Task: estimate the r²SCAN on HSE06 geometries result for a defect pair of Sr substituting for Hf and an interstitial H atom in hafnium oxide (HfO2) (Pca21, No. 29) (charge 0, spin 1/2, about C1 symmetry, nucleus: Hf with 7 O at 2.01 to 2.32 Å, 2.09 Å from the atom with the most spin) (remark: this charge is never the stable one; the electron may be partly the host's own; the isotropic part lacks core polarization).
Answer: isotropic hyperfine coupling constant of ¹⁷⁷Hf -21.8 MHz and axial part (A∥ − A_iso)/2 of the ¹⁷⁷Hf hyperfine tensor -0.85 MHz